Simulation summary

[B2GP-PLYP-D3(BJ)//ωB97X-D3(BJ)] the gas-phase dissociative ionization e⁻ + TiCpF → TiCp⁺ + F + 2 e⁻ (remark: not checked against measurements): 0 K thermochemical threshold energy = 12.26 eV
[HSE06 on r2SCAN geometries] amorphous InGaZnO4, O atom (bonded to 2 In, 1 Ga and 1 Zn; 3.05 Å from the defect) at an O vacancy (charge +2; the missing O was bonded to 2 In and 1 Zn; nearest metals In at 2.2 Å, Ga at 2.4 Å, Zn at 2.7 Å, Ga at 3.0 Å and In at 3.0 Å) (remark: such values missed their lab check; a learned potential made the glass): C_Q (e²qQ/h) of ¹⁷O = 1.47 MHz
[r2SCAN+rVV10] Ru(0001) (one adatom), added Ru atom (originally bonded to 3 Ru) carrying 1 hfac, A = 1.57 nm² per surface cell (remark: its electronic state is in doubt): Bader charge of the Ru atom = 0.35 e, combined Bader charge of the ligands = -1.49 e, outward shift of the Ru atom = -0.02 angstrom, shortest bond length between the Ru atom and the surface = 2.25 angstrom, number of remaining Ru–surface bonds = 3
[ωB97M-V/C-PCM//B3LYP-D4] the aqueous oxidation of the Ge-Si bond of Ge(SiH3)F2-SiH3 (a cluster model of SiGe) by HO2⁻, 3 further explicit waters, etchant at 1 mol/L, multistep oxidation (remark: this method missed its lab check; the change with temperature is unreliable; ωB97M-V's barriers for Ge and SiGe are far above those from measured etch rates): common logarithm of the transition-state theory (TST) rate per bond per second in 1 molar etchant at 80 °C = 4.0